Computed values

With r2SCAN+rVV10 with PBEsol's Born charges and ε∞, we obtain for TiO2 in the rutile structure with Ti partially replaced by Ga and P (1 and 1, respectively, in 16 formula units) (lowest-energy configuration found, relaxed to zero stress, space group P1, ideal rutile axes with a ≤ b, single domain at 0 K and constant strain) (remark: this method missed its lab check; the rutile cell can't hold a distortion that may lower it; the cell is polar, so this may be a frozen ferroelectric's response; undoped rutile TiO2 comes out much too soft) an avg. static dielectric constant κ of 144, an εs along a of 130, a b-axis static k value of 130 and a static k value in the c direction of 173.
With transition-state theory with Eckart tunneling on ωB97M-V//ωB97X-D3(BJ), we obtain for the gas-phase proton-transfer reaction GaF3 + CH3SH → Ga(CH3S)F2 + HF (remark: this method missed its lab check on rates; overstated, as the saddle lies below the reactants) a base-10 logarithm of the high-pressure-limit probability of reaction per collision at 100 °C of 0.0, a base-10 logarithm of the high-pressure-limit probability of reaction per collision at 200 °C of -0.4, a base-10 logarithm of the high-pressure-limit probability of reaction per collision at 300 °C of -1.0 and a base-10 logarithm of the high-pressure-limit probability of reaction per collision at 400 °C of -1.5.
Calculations on ZnSe:Na (F-43m, [Na] = 1.4×10²¹ cm⁻³, 6.25% of the Zn sublattice) (periodic neutral impurities, r2SCAN lattice of the undoped host, spin-orbit coupling neglected) with HSE06 on r2SCAN geometries (remark: not checked against measurements) yield a valence band maximum relative to the Fermi level in the undoped crystal with the same hole density and a uniform neutralising background of 0.238 eV.
Calculations on antipolar orthorhombic (Pbca) Hf0.5Zr0.5O2 with Mg on 6.25% of the cation sites and compensating vacancies on 3.12% of the O sites (clamped to the polar phase's (001) plane at 0% biaxial strain, in its own lowest orientation, one quasi-random Hf15Zr15Mg2O62 cell) with r2SCAN+rVV10 (remark: not checked against measurements) yield a film energy relative to the polar orthorhombic phase (Pca2_1) film of -11.4 meV per formula unit.